ZnTi5 (P-6m2, no. 187)
functional: r²SCAN+SOC
D(E) averaged from about 0.2 eV below to about 0.2 eV above E_F: 0.849 states/eV per atom